First-principles data

RPBE//rev-vdW-DF2 gives the reaction SiF2N(CH3)2* → N(CH3)2* + SiF2* on Si-terminated ZrSi2(021) (axes c < a < b) (remark: not checked against measurements) a ΔE_rxn (species adsorbed separately) of -0.26 eV. RPBE//rev-vdW-DF2 gives C2 dissociation (C2* → 2 C*) over Ir(100) (remark: not checked against measurements) a ΔE_rxn (species adsorbed separately) of -1.23 eV. rev-vdW-DF2//r2SCAN+rVV10 gives the etch step (*N)Si(OH)3 + H2O(g) → *NH + Si(OH)4(g) (H2O breaking the last Si-N back bond, with a neighbouring group of the surface as the proton's relay; once the site has reacted with 2 H2O) on amorphous Si3N4 with 4.3 NH2 and 4.3 NH per nm² (at the Si that starts bonded to O at 1.63, O at 1.64, O at 1.64 and N at 1.71 Å, whose 1.71 Å bond breaks, 1.16 nm² cell) (remark: not checked against measurements; its edge-sharing tetrahedra may be unusually reactive; one patch of a glass that a learned potential made; one site of one small amorphous model; the surface is metastable, as it has a lower form) a relative energy of the separated products (separated reactants = 0) of 0.74 eV and a ΔE (separated reactants → adsorbed products) of -0.38 eV. rev-vdW-DF2 gives the reaction Ni(tmeda)Cl2* → Ni(CH3N(CH2)CH2CH2N(CH3)CH3)Cl2* + H* on Al-terminated Ni2Al3(10-11) (tmeda: tetramethylethylenediamine) (remark: this method puts whole depositions too far uphill) a ΔE_rxn (species adsorbed separately) of -0.25 eV. r2SCAN+rVV10 predicts that the ligand transfer F* + AlCl(CH3)2 → CH3* + AlFCl(CH3), which hands CH3 to a top Sc atom (originally bonded to 5 F; already with 1 CH3 in place of as many F) on ScF3(100) at its fivefold site (1.62 nm² cell) (remark: not checked against measurements; other bonds change too; the product has a lower form) has a ΔEr from isolated reactants to desorbed products of 1.80 eV and a desorption energy of the volatile product of 2.30 eV. RPBE//rev-vdW-DF2 predicts that the reaction Mo(N(CH3)2)3* → Mo(N(CH3)2)2* + N(CH3)2* on Mo/Si-terminated tetragonal MoSi2(110) (remark: this method puts whole depositions too far uphill) has a ΔE_rxn (species adsorbed separately) of 0.07 eV. RPBE//rev-vdW-DF2 gives the Langmuir-Hinshelwood step hfac* + HCOOH* → Hhfac* + HCOO* on Rh(100) (Hhfac: hexafluoroacetylacetone (enol), hfac: hexafluoroacetylacetonate) (remark: not checked against measurements) a ΔE_rxn (species adsorbed separately) of -0.48 eV. rev-vdW-DF2//r2SCAN+rVV10 gives the etch step (*Ge)GeH3 + H(g) → *Ge• + GeH4(g) (H• breaking the last Ge-Ge back bond; once the site has reacted with 2 H2) on Ge(110) with one H bonded to every outermost Ge atom (A = 1.36 nm² per surface cell) (remark: not checked against measurements) a ΔEr from isolated reactants to desorbed products of -2.12 eV, a ΔE_rxn (separated reactants → adsorbed products, before desorption) of -2.35 eV and a desorption energy of the volatile product of 0.23 eV. rev-vdW-DF2 predicts that the reaction Ta((CH3)3CN)(N(CH3)2)2(NH2)* → Ta((CH3)3CN)(N(CH3)2)(NH2)* + N(CH3)2* on N-terminated ε-TaN(10-11) (remark: this method puts whole depositions too far uphill) has a ΔE_rxn (species adsorbed separately) of -0.91 eV. rev-vdW-DF2 predicts that the decomposition of SiHCl3* into SiHCl2* and Cl* over Si-terminated C54 TiSi2(111) with N(CH3)2 preadsorbed at 3.7 × 10¹⁴ cm⁻² (lateral cell area: 1.36 nm²) (remark: not checked against measurements; the layer rearranges into a higher form than its reference, and a lower one may exist) has a ΔE_rxn (species adsorbed separately) of -0.30 eV. optB88-vdW//rev-vdW-DF2 gives cyclo[CCHCH2CHCHCHCHCH]* → cyclo[CCCH2CHCHCHCHCH]* + H* on Al/Cu-terminated θ-CuAl2(101) (remark: not checked against measurements) a ΔE_rxn (species adsorbed separately) of 0.08 eV. rev-vdW-DF2 gives the reaction Al(N(CH3)2)(dmap)* → Al(dmap)* + N(CH3)2* on Al/Cu-terminated η2-CuAl(001) (axes b < c < a) (dmap: 1-dimethylamino-2-propoxide) (remark: this method puts whole depositions too far uphill) a ΔE_rxn (species adsorbed separately) of 0.36 eV. r2SCAN+rVV10//rev-vdW-DF2 predicts that the reaction SiClN(C(CH3)(NCH(CH3)2))(CH(CH3)2)* → iPr-amd* + SiCl* on Ni/Si-terminated NiSi(010) (axes b < a < c) (iPr-amd: N,N'-diisopropylacetamidinate) (remark: not checked against measurements) has a ΔE_rxn (species adsorbed separately) of -0.79 eV. r2SCAN+rVV10//rev-vdW-DF2 predicts that the reaction HCOOH* → COOH* + H* on Ru(0001) precovered with 1.3 dmpd per nm² (1.59 nm² cell, dmpd: 2,4-dimethylpentadienyl) (remark: not checked against measurements) has a ΔE_rxn (species adsorbed separately) of -0.98 eV. r2SCAN+rVV10 gives the etch step (*Si)(*SiH)2SiH + Br2(g) → (*SiH)2SiHBr + *SiBr (Br2 breaking the Si-Si back bond) on hydrogen-terminated silicon (110) with one Si-H bond per top-layer atom (1.25 nm² slab model) (remark: not checked against measurements) a reaction energy ΔEr (product relative to isolated reactants) of -1.57 eV. rev-vdW-DF2 predicts that the reaction Ti(CH3)Cl3* + AlH3* → Ti(CH3)Cl2* + AlH3Cl* on Al-terminated Al3Ti(110) (remark: this method puts whole depositions too far uphill) has a ΔE_rxn (species adsorbed separately) of 0.24 eV.